Calculations on missing O atom near the interface of amorphous SiO<sub>2</sub> with amorphous InGaZnO<sub>4</sub> (site with 2 Si and 1 Zn neighbors in amorphous SiO<sub>2</sub>, 1.6 Å away from interface 1) with TASK (remark: one site in one model; the same calculation in HSE06 missed its lab check) yield a (+2/0) charge transition level above the VBM of amorphous InGaZnO<sub>4</sub> of 2.11 eV.

With HISS, we obtain for missing O atom near the interface of amorphous HfO<sub>2</sub> with amorphous InGaZnO<sub>4</sub> (distance to interface 1 = 4.3 Å, in a-HfO<sub>2</sub>, Hf coordination number 3) (remark: one site in one model; one charge is only metastable; a nearby site is lower; a lower state of another sort isn't counted; includes a wider rearrangement of the stack; a charge may be bound only by the small cell; a lower structure may be missing; the same calculation in HSE06 missed its lab check) a (+2/0) charge transition level above the VBM of amorphous InGaZnO<sub>4</sub> of 4.92 eV.

Calculations on an O vacancy near the interface of amorphous Al2O3 on amorphous InGaZnO4 (3.9 Å into the amorphous InGaZnO4 from interface 2, at a site bonded to 3 Ga + 1 Zn) with DFT-HSE06 (remark: one site in one model; one charge is only metastable; not converged with the cell's size; an unsure charge correction; a lower structure may be missing; this method missed its lab check) yield a (+2/+1) charge transition level above the VBM of amorphous InGaZnO<sub>4</sub> of 3.83 eV, a trap level (+2/+1) below E<sub>C</sub> of a-InGaZnO<sub>4</sub> of -1.20 eV, a (+2/+1) charge transition level above the VBM of amorphous Al<sub>2</sub>O<sub>3</sub> of 3.74 eV and a trap level (+2/+1) below E<sub>C</sub> of a-Al<sub>2</sub>O<sub>3</sub> of 1.70 eV.